DFT results

HSE06 predicts that a nickel substitutional on boron in c-boron nitride (charge 0, spin 3/2, about Td symmetry, nucleus: B with 4 N at 1.56 to 1.57 Å, 4.44 Å from the atom with the most spin, mean of 12 alike) has a ¹¹B quadrupolar coupling constant C_Q of -0.08 MHz and a N↑ − N↓ in the atom's Voronoi cell of -0.001 electrons.